First-principles data

A substitutional F impurity at the O site (site 2 of 2) in Cr2 O6 Sn1 Zn1 (space group R3) (1 in every 24 substituted) was studied in DFT-r2SCAN, where its substitution energy equals 0.85 eV. Within DFT-PBEsol, a substitutional Si impurity at the C site (next to 4 Hf and 2 Nb) in C4 Hf3 Nb1 (space group Cmmm) (1 in every 16 substituted) is found to have a substitution energy of 2.90 eV. A substitutional Ca impurity at the La site (next to 4 La and 12 Pt) in La3 Pt8 Y1 (space group Cm) (1 in every 9 substituted) was studied in PET-OMat-S (machine-learned potential), where its substitution energy equals 0.15 eV. In substituting for Ga (site 2 of 2) in D022 HfGa3 (space group I4/mmm) (1 in 27) was studied in DFT-r2SCAN, where its substitution energy equals 0.44 eV. A substitutional Pt impurity at the Rh site (12-fold site) in P1 Rh3 Y1 (space group I4mm) (1 in every 15 substituted) was studied in AM05 (remark: doubtful: it includes the strain energy of another functional's geometry), where its substitution energy equals -0.29 eV. Within DFT-PBEsol, Rh substituting for Hf in AlB2-type HfB2 (space group P6/mmm) (1 in 8) is found to have a substitution energy of 4.31 eV. Within DFT-HSE06, a substitutional Cl impurity at the S site (site 5 of 6) in ordered ZnS₀.₇₅Te₀.₂₅ (space group Cm) (1 in every 12 substituted) is found to have a substitution energy of 1.79 eV. A substitutional Ti impurity at the Sc site (12-fold site) in Sc6 Si1 Sn2 (space group P31m) (1 in every 18 substituted) was studied in DFT-PBEsol, where its substitution energy equals 0.30 eV.